bare (10$\bar{1}$0) face of AlN, surface Al atom (bonded to 3 N, and to N of the adsorbate; level with the adsorbate-free surface's top heavy atom; one of 2 alike) beside reacted HfCp(NMe2)3 (split into C9H17HfN2 (on Al and N) and C2H6N (on Al)), coverage 0.59 × 10¹⁴ cm⁻²; r2SCAN ΔSCF on r2SCAN+rVV10 geometries (remark: its lab check passed, but had no case like this; its calibration, in a metal, may not carry over; other products may be lower); Al 2p3/2 BE (vs. E$_{vac}$ of the adsorbate-free surface, one-point calibration to experiment): 78.16 eV
gas-phase ion-pair formation e⁻ + Sn(iPr)(NMe2) → Sn(iPr)⁻ + NMe2⁺ (rearranged) + e⁻; ωB97M-V//ωB97X-D3(BJ) (remark: not checked against measurements); thermochemical onset at 0 K: 7.49 eV
Ge adatom on Re(0001); PBEsol (remark: not checked against measurements); adatom binding energy relative to the free atom (negative = bound): -4.990 eV
initially bare (1$\bar{1}$02) surface of α-Al$_2$O$_3$ after O → 2 F exchange at 1.6 O sites per nm², surface area of 1.22 nm² per cell; r2SCAN+rVV10 (remark: a rebuilt layer, which a real surface needn't reach); ⟨q$_{Bader}$⟩, added F, CN_Al = 2: -0.90 e; average F–Al distance for added F with 2 bonded Al neighbours: 1.847 Å
the gas-phase abstraction CrO2Cl2 + SiH3 → CrO2Cl + SiH3Cl; transition-state theory with Eckart tunneling on PBE0-D3(BJ)//ωB97X-D3(BJ) (remark: not checked against measurements; overstated, as the saddle lies below the reactants); log10 of the bimolecular rate constant in cm³/(molecule·s) at 100 °C (high-pressure limit): -9.8; log10 of the bimolecular rate constant in cm³/(molecule·s) at 200 °C (high-pressure limit): -10.4; log10 of the bimolecular rate constant in cm³/(molecule·s) at 300 °C (high-pressure limit): -10.7; log10 of the bimolecular rate constant in cm³/(molecule·s) at 400 °C (high-pressure limit): -11.0
bare NiSi(010), in the setting Pnma, whose b is the shortest axis, Cl atom (bonded to Si of the surface; one of 2 alike) of intact adsorbed InCl3, coverage 0.89 per nm²; PBEsol ΔSCF on r2SCAN+rVV10 geometries (remark: not checked against measurements; the thin slab distorts; the surface is metastable, as it has a lower form; partly dissociated, with a bond stretched by over 18%; at best metastable, as a reacted form is lower); ΔBE(Cl 2p3/2) vs. Cl bonded to In in InCl$_3$(g) (adsorbate-free surface work function Φ added): -2.32 eV
gas-phase reaction InMe2(NiPr2) → InHMe2 + iPrN=CMe2; transition-state theory on ωB97M(2)//PBE0-D3(BJ) (remark: not checked against measurements); log10[k∞(200 °C)/s⁻¹]: -0.6; log10[k∞(300 °C)/s⁻¹]: 1.9
the reaction Rh(CH2CHCH2)3* → Rh(CH2CHCH2)2* + CH2CHCH2* on Rh(211) precovered with 7.9 O per nm², 1.78 nm² cell; harmonic transition-state theory on optB88-vdW//rev-vdW-DF2 (remark: the same calculation in rev-vdW-DF2 missed its lab check on clean surfaces' barriers; may be too fast, as any rise to the separated fragments isn't counted); log10 of the forward rate constant in s⁻¹ at 200 °C: 11.0; log10 of the forward rate constant in s⁻¹ at 300 °C: 11.4; log10 of the forward rate constant in s⁻¹ at 400 °C: 11.8; log10 of the unblocked reaction probability per gas-surface encounter at 300 °C (no blocking by the layer): 0.0
Ti diffusion along the coincidence interface of Ir(111) with Ti-terminated TiN(111), near-coincidence 16:13 cell, rotated through 13.9°, TiN layer under 0.8% and 0.8% in-plane strain; r²SCAN (remark: this method missed its lab check; an idealized interface; metastable, as the host can rebuild around the defect); segregation energy relative to the most stable site in bulk Ir (negative = favourable): 0.18 eV
InGaZnO4 (R3m) with Pb on 6.25% of the Ga sites (7.7×10²⁰ cm⁻³), crystal with Ga and Zn in separate layers, periodic array of neutral dopants, at the undoped r2SCAN lattice, no spin-orbit coupling; TASK on r2SCAN geometries (remark: not checked against measurements; one dopant per cell can't show mixed charge states); free-carrier-to-dopant ratio n$_{free}$/N$_{dop}$ (carriers in host bands): 0.00
gas-phase insertion ScCp2Cl + SiF2 → Sc(SiClF2)Cp2; PW6B95-D3(BJ)//ωB97X-D3(BJ) (remark: the same calculation in ωB97M-V missed its lab check on transition metals' reaction enthalpies; the bond is only partly broken in the product); enthalpy of reaction at 298 K: -100.1 kJ/mol
(111) face of bare nickel, ordered monolayer of the amine C8H19N (R-NH2 → RNH2*, R = octyl); rev-vdW-DF2 (remark: this kind of calculation missed its lab check; at one density or more, not every molecule is bonded to the surface); grafting density giving the lowest per-molecule energy (of 3.85, 4.81 and 5.5): 3.85 molecules/nm²
regular Si-O bond near the interface of Si$_4$O$_5$N$_2$ on Si(001), 1.3 Å into the Si from interface 2, total charge 0, reaction: Si-O + H2 → Si-H + H-O; HSE06 + transition-state theory with a kT/h prefactor (remark: one path at one site in one model; not checked against measurements); lg(k$_f$/s⁻¹), ZPE-corrected, at 125 °C: -1.6; lg(k$_f$/s⁻¹), ZPE-corrected, at 400 °C: 4.6; log10(k$_{rev}$/s⁻¹) with zero-point energy correction at 125 °C: 0.4; log10(k$_{rev}$/s⁻¹) with zero-point energy correction at 400 °C: 5.7
BAs:Zn (F-43m, [Zn] = 2.3×10²¹ cm⁻³, 6.25% of the B sublattice), regularly spaced neutral dopants, constrained to the pristine r2SCAN cell, no SO coupling; LAK on r2SCAN geometries (remark: the same calculation in HSE06 missed its lab check); calculated doping-induced change in the separation of the host-like conduction and valence band edges: -0.272 eV
O-modified Ge(100) (0.8 O atoms/nm² added to the clean p(2×2) buckled-dimer surface), recoil ejection of Ge from the surface, Ge kicked along the outward surface normal, bonded to the surface by 2 Ge-Ge and 1 Ge-O bonds, 0.07 Å beneath the topmost atom, 1.28 nm² supercell, T = 0 K; r2SCAN molecular dynamics (remark: not checked against measurements); outward translational energy of desorbed GeO (estimated, 6.258 eV recoil): 0.14 eV; outward translational energy of desorbed GeO (estimated, 7.931 eV recoil): 0.96 eV; outward translational energy of desorbed GeO (estimated, 8.367 eV recoil): 0.78 eV
SiIN(CH3)2 adsorbed on Si/Ti-terminated Ti5Si3(0001); optB88-vdW//rev-vdW-DF2 (remark: the same calculation in rev-vdW-DF2 missed its lab check; the program warned about an electronic state); formation energy w.r.t. CH$_4$(g), NH$_3$(g), SiH$_4$(g), HI(g) and H$_2$(g): -1.98 eV
a-In–Ga–Zn–O with cation ratio In:Ga:Zn = 4:1:1, Ga atom (neighbours O at 1.82, 1.84, 1.85 and 1.88 Å; nearest metal In at 3.09 Å), quenched structure 5, no defects; HSE06 ΔSCF on r2SCAN geometries (remark: not checked against measurements; a learned potential made the glass); Ga 2p core-level binding energy shift relative to the Ga average in the defect-free film: 0.08 eV
clean (111) surface of copper, surface Cu atom (bonded to 9 Cu, and to Si of the adsorbate; level with the adsorbate-free surface's top heavy atom) beside reacted SiH2Br2 (split into BrH2Si (on Cu) and Br (on Cu)), coverage 1.14 × 10¹⁴ cm⁻²; r2SCAN+rVV10 (remark: other products may be lower); Cu-Cu bond length (min): 2.49 Å; upper end of the Cu–Cu bond-length range: 2.57 Å; r(Cu_surf–Si_ads): 2.31 Å
aqueous Si–Si hydrolysis of the silicon model cluster SiH(SiH$_3$)$_2$–SiH$_3$, microsolvated by 2 additional waters, in pure water, direct adduct-free channel; LC-ωPBE-D3(BJ)/SMD//B3LYP-D4 (remark: this method missed its lab check); ΔG‡ at 25 °C (maximum rise in G from the reactants or any prior minimum): 166.1 kJ/mol; log10 of the Eyring rate constant per bond (s⁻¹) in pure water at 25 °C: -16.3
cubic diamond (C), S$_{\mathrm{C}}$–Al$_{\mathrm{C}}$ center, charge 0, spin 1/2, about Cs symmetry, nucleus: Al with 6 C at 1.74 to 2.33 Å and 1 S at 2.01 Å, part of the defect, 2.01 Å from the atom with the most spin; DD-PBE0 on HSE06 geometries; ²⁷Al nuclear quadrupole coupling constant (NQCC): 29.6 MHz; spin density integrated over the atom's Voronoi cell: 0.004 electrons
initially bare rutile GeO2(110), after replacing 1.9 O per nm² by S, reaction O(surface) + H2S(g) → S(surface) + H2O(g), surface area of 1.07 nm² per cell; RPBE//r2SCAN+rVV10 (remark: not checked against measurements; sensitive to the slab's thickness); avg. reaction energy, zero to current coverage: 0.17 eV; interval-averaged reaction energy (coverage from 0.9/nm² to the current coverage): 0.21 eV
non-crystalline Zr<sub>2</sub>Al<sub>2</sub>O<sub>7</sub>, reaction Zr-O + H2 → Zr-H + H-O of one molecule with one Zr-O bond, one bond selected for low product energy, r = 2 Å, CN(attacked Zr) = 6 O, CN(leaving O) = 3 Zr, angles to the bond at the leaving atom 103° and 126°; r2SCAN+rVV10 (remark: a learned potential made the glass; other bonds change too); ZPE correction to the energy of the unreacted molecule next to the bond (relative to the free gas and bare glass): 0.20 eV
SiH$_3$ on O-precovered Ru(10$\bar{1}$5) (8.9 O/nm²), in-plane cell area 1.35 nm²; optB88-vdW//rev-vdW-DF2 (remark: the same calculation in rev-vdW-DF2 missed its lab check on clean surfaces; the layer rearranges into a higher form than its reference, and a lower one may exist; the search may have missed a lower arrangement of the layer); formation energy w.r.t. SiH$_4$(g) + H$_2$(g): -1.63 eV
gas-phase reaction of SiHCl$_3$ and Si(CH$_3$)$_3$(N(CH$_3$)$_2$) yielding SiCl$_3$N(CH$_3$)$_2$ and SiH(CH$_3$)$_3$; transition-state theory with Eckart tunneling on PW6B95-D3(BJ)//ωB97X-D3(BJ) (remark: not checked against measurements); log10 of the bimolecular rate constant in cm³/(molecule·s) at 100 °C (high-pressure limit): -30.1; log10 of the bimolecular rate constant in cm³/(molecule·s) at 200 °C (high-pressure limit): -27.2; log10 of the bimolecular rate constant in cm³/(molecule·s) at 300 °C (high-pressure limit): -25.4; log10 of the bimolecular rate constant in cm³/(molecule·s) at 400 °C (high-pressure limit): -24.0